Compound  Space group  Functional  Remark  Average electron effective mass [m₀]
CaCdO₂  R3̄m, rhombohedral  PBEsol  -  0.28
PbSiS₄  I4̄, tetragonal  PBEsol  -  0.58
RbNa₂H₂F  I4/mmm, tetragonal  optB88-vdW  doubtful  0.59
InAl2P2As  Cm  PBEsol  doubtful  0.33
Ba₃Sr₃S₂Se₄  Cm, monoclinic  MGGAC  doubtful  0.43
CsKSe  P42/mmc  r2SCAN  -  0.35
CdMg₂ZnSeTe₃  Amm2, orthorhombic  r2SCAN  -  0.18
Fr₂MoAgBr₆  Fm3̄m, cubic  PBEsol  -  0.35
Ba₂ReH₇  Cm, monoclinic  PBEsol  -  0.81
Cs3K2AuSb2  R-3m  r2SCAN  -  0.23
Mg₃Zn₃S₅Se  P3m1, trigonal  r2SCAN  -  0.21
NaK₂I₃  I4/mmm, tetragonal  HSE06  -  0.32
Rb₂PdO₂  Cmc2₁, orthorhombic  r2SCAN+D3(BJ)-ATM  -  2.30
Ga₄AlP₄As  Imm2, orthorhombic  BEEF-vdW  -  0.12
Ag₂CdSnSSe₃  Cm, monoclinic  HSE06  -  0.11
CaSiN₂  I4̄2d, tetragonal  PBEsol  -  1.31
Li₃Ti₃Ir₃Sn₂Si  Imm2, orthorhombic  mBEEF  doubtful  0.97
ordered AuTe₀.₅S₁.₅  Cc, monoclinic  mBEEF  doubtful  0.64
Mg₃HfZr₂Ir₃In₃  Imm2, orthorhombic  r2SCAN  doubtful  1.06
KBiSeTe  R3m, rhombohedral  HSE06  -  0.18
Al₂Ga₂GeO₈  C2/m, monoclinic  PBEsol  -  0.32
Cu₂CdSiSeTe₃  Cm, monoclinic  BLYP  -  0.06
Ag₄Au₂TaNbSe₇S  Pm, monoclinic  PBEsol  -  0.34
In₂GaAlSb₄  P4̄m2, tetragonal  mBJ  -  0.06